Calculated properties

6-cation-layer free-standing (0001) slab of hexagonal wurtzite GaN (P63mc), 2×2 in-plane supercell, A = 35 Å², 1 NH2⁻ added to the positive termination and an equal number of H⁺ to the negative one; r²SCAN+rVV10 (remark: not checked against measurements; without spin, though a triplet is lower in r2SCAN+rVV10; it may have no barrier to the lower form; only metastable); layer-averaged cation Bader charge (cation layer 1, numbered from the positive face of the polarisation) 1.40 e; layer-averaged cation Bader charge (cation layer 2, numbered from the positive face of the polarisation) 1.61 e; layer-averaged cation Bader charge (cation layer 3, numbered from the positive face of the polarisation) 1.63 e; layer-averaged cation Bader charge (cation layer 4, numbered from the positive face of the polarisation) 1.63 e; layer-averaged cation Bader charge (cation layer 5, numbered from the positive face of the polarisation) 1.63 e; layer-averaged cation Bader charge (cation layer 6, numbered from the positive face of the polarisation) 1.65 e